compound & case & method & shortest Ta-Ru distance [Å] & Bader charge of the Ta solute [e] & expansion normal to the boundary, relative to the clean one [Å] \\
\hline
Ta at the (10-13)[1-210] symmetric tilt grain boundary in hcp Ru & substituting for Ru, 1.5 solute atoms per nm² & r²SCAN & 2.73 & 1.41 & 0.03 \\